r2SCAN+SOC gives conduction-band electrons in CdZn₄Te₄S (space group Imm2) a largest ratio of power factor to scattering time at 600 K with a thermopower of at least 100 μV/K in magnitude of 3.7 ×10¹⁰ W/(m K² s) and a largest ratio of power factor to scattering time at 900 K with a thermopower of at least 100 μV/K in magnitude of 7.9 ×10¹⁰ W/(m K² s).
r2SCAN+SOC predicts that hole carriers in InGa₂N₃ (space group Cmc2₁) has a peak τ-scaled power factor σS²/τ at 300 K of 13 ×10¹⁰ W/(m K² s), a peak τ-scaled power factor σS²/τ at 600 K of 36 ×10¹⁰ W/(m K² s) and a peak τ-scaled power factor σS²/τ at 900 K of 60 ×10¹⁰ W/(m K² s).
HSE06+SOC gives conduction-band electrons in NbIrSi (space group Pnma) a peak τ-scaled power factor σS²/τ at 300 K of 0.31 ×10¹⁰ W/(m K² s), a peak τ-scaled power factor σS²/τ at 600 K of 0.54 ×10¹⁰ W/(m K² s) and a peak τ-scaled power factor σS²/τ at 900 K of 0.67 ×10¹⁰ W/(m K² s).
r2SCAN+SOC predicts that conduction-band electrons in Ag₂MgSnSe₄ (space group I4̄) (remark: The undoped crystal's own electrons and holes change the coefficient by 10 μV/K or more up to 10¹⁸ per cm³ at 900 K, and the second set's often at heavier doping and lower temperature too. Those values hang on the gap, and on giving electrons and holes the same relaxation time. r2SCAN usually makes a gap too narrow. HSE06 gives these bands a gap of 1.27 eV) has a peak τ-scaled power factor σS²/τ at 300 K of 1.3 ×10¹⁰ W/(m K² s), a peak τ-scaled power factor σS²/τ at 600 K of 3.6 ×10¹⁰ W/(m K² s) and a peak τ-scaled power factor σS²/τ at 900 K of 9.2 ×10¹⁰ W/(m K² s).